Calculated properties

InBi (P4/nmm), P substituting for Bi, 25% P by HSE => density of states within about 0.4 eV of the Fermi level 0.302 states/eV per atom